Within DFT-r2SCAN, arsenic replacing nickel in 2H-barium nickelate (1 in every 6 substituted) is found to have a total magnetic moment per cell of 1 μ_B and a highest spin magnetic moment among all atomic sites of 0.467 μ_B.
Within BEEF-vdW, gallium replacing zinc (site 5 of 5) in trigonal ordered Mg$_{0.375}$Zn$_{0.625}$S$_{0.625}$Te$_{0.375}$ [P3m1, No. 156] (1 in every 15 substituted) (remark: doubtful: the moment doesn't fit the electron count, so bands are partly filled on this k-mesh) is found to have a total magnetic moment per cell of 0.872 μ_B and a highest spin magnetic moment among all atomic sites of 0.166 μ_B.